crystal  space group  theory  result
monoclinic LiSb₃O₈  P2₁/c  r²SCAN  elastic constant (C44) 108 GPa; elastic constant (C55) 85.1 GPa; elastic constant (C66) 147 GPa; elastic constant (C15) -23.4 GPa; elastic constant (C25) 15.8 GPa; elastic constant (C35) -29.4 GPa
monoclinic TlCdO₅As  C2/c  r²SCAN  electrons per atom (filled shells, Tl 6s) 0.8; band centre from the valence band top (filled shells, Tl 6s) -5.22 eV; electrons per atom (filled shells, Tl 6p) 0.7; band centre from the valence band top (filled shells, Tl 6p) -3.46 eV; electrons per atom (filled shells, Cd 4d) 9.9; band centre from the valence band top (filled shells, Cd 4d) -6.62 eV
orthorhombic CoY₂B₁₀  Pbam  r²SCAN  bulk modulus 194 GPa
La6RhIr2Au  R3  r²SCAN  mean Bader charge (La) 1.27 e; mean Bader charge (Rh) -1.88 e; mean Bader charge (Ir) -2.06 e; mean Bader charge (Au) -1.64 e
Cs3AcNp2Te6  C2/m  HSE06  calculated band gap 1.59 eV
cubic Ni₆Sr₂B  Fm3̄m  r²SCAN  states at the Fermi level 0.37 per eV per atom
monoclinic Pu₂LaCs₃Se₆  C2/m  r2SCAN+rVV10  nearest neighbours (Pu–Se) 2.95 Å; nearest neighbours (La–Se) 3.02 Å; nearest neighbours (Cs–Se) 3.57 Å
TiPd2Zn  I4/mmm  r²SCAN  calculated band gap 0.00 eV
tetragonal Zn₂YLaAs₂O₂  P4mm  r²SCAN  electrons per atom (filled shells, Zn 3d) 10; band centre from the valence band top (filled shells, Zn 3d) -7.45 eV; electrons per atom (filled shells, As 4s) 1.7; band centre from the valence band top (filled shells, As 4s) -10.78 eV; electrons per atom (filled shells, As 4p) 4.4; band centre from the valence band top (filled shells, As 4p) -2.64 eV
orthorhombic AlSrP  Pnma  r²SCAN  absorption of a small sphere in water (400 to 700 nm) 9.3 μm²/μm³; absorption of a small sphere in water (700 to 1350 nm) 4.4 μm²/μm³
tetragonal GaPd₄La₂Sb₃  P4̄m2  r²SCAN  bulk modulus 103 GPa
tetragonal Zn₄Au₃PdLa₂  P4̄m2  r²SCAN  quadrupole coupling size (Pd) 140 MHz; highest NQR line (Pd) 42.0 MHz